DFT-r2SCAN run on NaNbF6 [Fm-3m] finished: net spin moment = 0.00 μB/atom
r2SCAN+U run on Cd2Co3O8 [P-1] (remark: the magnetic order is undecided) finished: net spin moment = 0.08 μB/atom
DFT-r2SCAN run on Ta10Ni3Ge3 [Fmm2] finished: net spin moment = 0.00 μB/atom
DFT-r2SCAN run on CaNi2Pt3 [P6/mmm] finished: net spin moment = 0.00 μB/atom
DFT-r2SCAN run on CsRh3PbS2 [R-3m] finished: net spin moment = 0.00 μB/atom
r2SCAN+U run on Ba2MnTcO6 [Pmn21] finished: net spin moment = 0.00 μB/atom
DFT-r2SCAN run on AgSn2As2 [R-3m] finished: net spin moment = 0.00 μB/atom
r2SCAN0 run on Na2LiAlF6 [Fm-3m] finished: net spin moment = 0.00 μB/atom
r2SCAN+rVV10 run on Tl2HgI4 [Ama2] finished: net spin moment = 0.00 μB/atom
r2SCAN+rVV10 run on K2NiCl6 [Fm-3m] finished: net spin moment = 0.00 μB/atom
DFT-r2SCAN run on RbSnCl3 [R3m] finished: net spin moment = 0.00 μB/atom
DFT-PBE run on CsTeF7 [Cmcm] finished: net spin moment = 0.00 μB/atom
DFT-r2SCAN run on KAg4F3 [P-3m1] finished: net spin moment = 0.00 μB/atom
DFT-r2SCAN run on U3P2S4 [Pmmn] (remark: the magnetic order is undecided) finished: net spin moment = 0.86 μB/atom
rev-vdW-DF2 run on defect chalcopyrite CdIn2Te4 [I-4] finished: net spin moment = 0.00 μB/atom
r2SCAN+rVV10 run on AcOI [P4/nmm] finished: net spin moment = 0.00 μB/atom
DFT-PBE run on Na2CrCl4 [P21/c] finished: net spin moment = 0.00 μB/atom
rev-vdW-DF2 run on half-Heusler TaRuSb finished: net spin moment = 0.00 μB/atom
r2SCAN+U run on Ce2YbUO6 [P21/c] finished: net spin moment = 0.40 μB/atom
r2SCAN+rVV10 run on spinel CuNi2S4 finished: net spin moment = 0.14 μB/atom
DFT-r2SCAN run on CsGd2F7 [Cmmm] (remark: the magnetic order is undecided) finished: net spin moment = 1.40 μB/atom
DFT-r2SCAN run on PtCuAl [P2/m] finished: net spin moment = 0.00 μB/atom
DFT-r2SCAN run on V4Cr2C3H3 [C2/m] finished: net spin moment = 0.00 μB/atom
DFT-r2SCAN run on LaPt2Ge2 [I4/mmm] finished: net spin moment = 0.00 μB/atom
r2SCAN+U run on KMnCl3 [Imma] finished: net spin moment = 0.00 μB/atom
DFT-r2SCAN run on HgBF4 [Pmm2] finished: net spin moment = 0.00 μB/atom
r2SCAN+rVV10 run on TlLu2CuS4 [P2/m] finished: net spin moment = 0.00 μB/atom
DFT-r2SCAN run on MgBe2Se3 [Cc] finished: net spin moment = 0.00 μB/atom
DFT-r2SCAN run on Ba2AcNbO6 [Fm-3m] finished: net spin moment = 0.00 μB/atom
DFT-r2SCAN run on Ti3Pt3ZnSb2 [Cc] finished: net spin moment = 0.00 μB/atom
DFT-r2SCAN run on ZnCrSe2 [I-42d] finished: net spin moment = 1.00 μB/atom
DFT-r2SCAN run on Cs2Cu2ZrS4 [P42/mcm] finished: net spin moment = 0.00 μB/atom